First-principles data

formula; space group; case; method; remark; result; observed
(10-11)-oriented SrMn2F6 surface; P-31m, #162; 3.5 Å thick film; r²SCAN+rVV10; doubtful: it includes the strain energy of another functional's geometry; surface energy 0.6 J/m²; -
Ba3Ir4Ge16; Fmmm; neutral Ge vacancy (site 1 of 4), 46-atom cell, from the pure elements; PET-OMAD-S (machine-learned potential); -; formation energy 1.0 eV; -
(001)-oriented YNi4P2 surface; P4_2/mnm, #136; 8.9 Å thick film; GGA-PBEsol; -; surface energy 2.0 J/m²; -
Sr2Ag4ZnAl3; P-4m2, #115; neutral strontium vacancy, supercell size: 40 atoms; r²SCAN+SOC; -; density of states within about 0.4 eV of the Fermi level 0.513 states/eV per atom; -
Ta3B2; P4/mbm, #127; sodium substituting for tantalum (12-fold site), 1 of 18 replaced; BEEF-vdW; doubtful: it includes the strain energy of another functional's geometry; substitution energy 4.1 eV; -
Pb3Sn3S4TeSe; Cm; -; HISS+SOC; doubtful: it includes the strain energy of another functional's geometry; energy of mixing from Pb3Sn3S4Se2 and Pb3Sn3S4Te2 in the P3m1 structure 4.145 meV/atom; -
MgNiAu6; P4/mmm; neutral Mg-on-Au antisite (site 1 of 2), 32-atom cell; HSE; -; density of states within about 0.4 eV of the Fermi level 0.296 states/eV per atom; -
YV2Al4; I4/mmm, #139; neutral vanadium vacancy, supercell size: 28 atoms; r²SCAN; doubtful; "mean outward shift of the defect site's first shell of neighbours 0.005 Å; largest shift of a host atom 0.054 Å"; -
Sr6AuN; C2/m; neutral Sr vacancy (9-fold site), 32-atom cell; r²SCAN; -; largest shift of a host atom 0.437 Å; -
TbCo2B2; I4/mmm, #139; -; PET-OMat-S (machine-learned potential); not the ground state; volume 12 Å³ per atom; -
Mg2Sc3Cu; P4/mmm, #123; lead substituting for magnesium, 1 of 8 replaced; GGA-PBEsol; -; density of states within about 0.4 eV of the Fermi level 0.986 states/eV per atom; -
rhodium(III) oxide(II); -; -; HSE; -; "theoretical widest gap near the Fermi level 2.597 eV; theoretical gap between filled and empty levels 2.597 eV"; Rh2O3 (I, R-3c): band gap 1.4 eV
(010)-oriented Al6PAs5 surface; Cm, #8; 18.0 Å thick film; DFT-LDA; doubtful: it includes the strain energy of another functional's geometry; surface energy 0.9 J/m²; -
(110)-oriented TiAuAl surface; F-43m, #216; 10.7 Å thick film; DFT-LDA; -; work function 3.9 eV; -
(10-10)-oriented Rh2Ni surface; P-3m1, #164; 9.1 Å thick film; r²SCAN; doubtful; work function 4.8 eV; -
(100)-oriented Ta2NbGe2 surface; P4/mbm, #127; 6.8 Å thick film; vdW-DF2; -; surface energy 1.6 J/m²; -
Zn2PBr; I-42d, #122; -; AM05; -; mean electron effective mass 0.16 electron masses; -
(11-20)-oriented Ti2CoAl surface; R3m, #160; 4.3 Å thick film; EAM (force field); -; surface energy 1.5 J/m²; -
(110)-oriented YScRhPt surface; P4mm, #99; 9.4 Å thick film; EV93; -; work function 3.1 eV; -
Fe9AlGa2; Immm; -; GGA-PBEsol; -; net magnetic moment 1.5 μB per atom; -
W5Ag3; Immm; (010) surface, 11.3 Å film; HSE; doubtful: it includes the strain energy of another functional's geometry; surface energy 2.2 J/m²; -
6R-tantalum disulfide; -; selenium substituting for tantalum (site 2 of 2), 1 of 8 replaced; rev-vdW-DF2; -; density of states within about 0.4 eV of the Fermi level 0.406 states/eV per atom; -
(010)-oriented ScSbTe3 surface; Pnma, #62; 4.2 Å thick film; r²SCAN; -; electron affinity 4.4 eV; -
RbMgBO3; P2_13, #198; -; r²SCAN; -; lattice constant a 6.930 Å; -